First-principles data

With SCAN, we obtain for NiCoRuSi6 (P3m1, no. 156) (remark: doubtful: it includes the strain energy of another functional's geometry) an enthalpy of formation of -0.37 eV per atom. Experimentally, unstrained MgO (periclase, Fm-3m) has a bulk modulus of 160 GPa (single crystal, 298 K, adiabatic). With PBEsol+D3, we obtain for zinc-blende magnesia (on the lattice of ZnO) a bulk modulus B of 128 GPa. With optB88-vdW, we obtain for Fe2CoPdNi4 (Pmmm) (remark: doubtful: it includes the strain energy of another functional's geometry) an enthalpy of formation of -0.04 eV per atom. Calculations on NaScF4 (R-3m) with PBE yield a polycrystalline shear modulus in the Voigt-Reuss-Hill approximation of 28.86 GPa, a Young's modulus (Voigt–Reuss–Hill average) of 74.73 GPa, an elastic stiffness c11 of 113.3 GPa, an elastic stiffness c12 of 60.68 GPa and an elastic stiffness c13 of 33.05 GPa. Calculations on Al4Sb3P (P-43m, no. 215) (on the lattice of Ga4Sb3P) with PBEsol yield a nearest-neighbor distance averaged over all atoms of 2.497 Å and an avg. NN distance at the Al site (4 neighbors) of 2.576 Å. Calculations on WMo (R-3m) with AM05 yield an average DOS within approximately ±0.2 eV of the Fermi level of 0.777 states/eV per atom and a ⟨v_F⟩ of 6.645 10⁵ m/s. With PBE, we obtain for ZnAuMn2 (P4/mmm, no. 123) (remark: not the ground state) an enthalpy of formation of 0.04 eV per atom. With PW91, we obtain for MoWO6 (Fm-3m, no. 225) (remark: without LO-TO splitting) a maximum zone-center phonon frequency (no LO-TO splitting) of 1022 1/cm. When TiO2 (Pbca) is measured, the band gap is 3.2 eV (brookite). With HSE06, we obtain for brookite titania (Pbca, no. 61) a calculated smallest direct gap of 3.836 eV. With PBE, we obtain for Mg2PCl (R3m, no. 160) (+1.2% biaxial strain in the (0001) plane) a unit cell dimension a of 4.302 Å, a c of 19.68 Å, a crystal density of 1.817 g/cm^3, a nearest-neighbor distance averaged over all atoms of 2.487 Å, a d_min(P–first shell) of 2.389 Å and a first-shell P bond distance (max.) of 2.497 Å. Calculations on Zn3CS (R32, no. 155) with rev-vdW-DF2 yield an enthalpy of formation of 0.07 eV per atom. Calculations on Ni13Gd4B4 (Cmmm, no. 65) with PBE+U yield a total magnetic moment per atom of 1.34 μB/atom. With PET-MAD-S 1.6 (machine-learned potential), we obtain for BaPb3 (R-3m) a cell volume per atom of 34.3 Å^3/atom. With LDA, we obtain for Al4AsSb3 (P-4m2, no. 115) a calculated E_g of 0.78 eV. With PBE, we obtain for Ni5Mg2B2Ge (P4/mbm, no. 127) an enthalpy of formation of -0.35 eV per atom. With r2SCAN, we obtain for Pt4SiGe3 (Pm, no. 6) (+1% biaxial strain in the (001) plane) a calculated E_g of 0.00 eV. Calculations on Al2GaInSe6 (Cm, no. 8) with PBE (remark: doubtful) yield a m_h* (harmonic average over directions) of 0.714 m₀. Calculations on MnCoLaSi2 (I-4m2, no. 119) with PBEsol yield a crystal density of 6.458 g/cm^3, a nearest-neighbor distance averaged over all atoms of 2.458 Å, a unit cell dimension a of 4.031 Å, a c of 9.779 Å and an avg. NN distance at the La site (18 neighbors) of 3.205 Å. Calculations on MgZnTe2O8 (P2) with HSE06@PBE yield a calculated E_g of 2.78 eV. In the lab, SiC (P63mc) shows a formation enthalpy of -66.6 kJ/mol, or -0.345 eV/atom (4H). Calculations on 4H-SiC (P63mc) with PBEsol yield an enthalpy of formation of -0.27 eV per atom. With PBE, we obtain for a sheet of HfSe2 an average in-plane Young's modulus of the sheet of 66.24 N/m. Calculations on TiNbN2 (P2/m) (-0.8% biaxial strain in the (001) plane) with LDA yield an average DOS within approximately ±0.4 eV of the Fermi level of 0.408 states/eV per atom, a strain-induced change in total energy of 2.182 meV atom⁻¹ and a mean in-plane normal stress in the tension-positive convention of -4.463 GPa. Calculations on Cr2VAs2I2 (C2/m) (+0.8% uniaxial strain along [001]) with PBEsol yield a calculated E_g of 0.00 eV. With PBE, we obtain for Ga3NO3 (R-3m) a cell volume per atom of 10.7 Å^3/atom.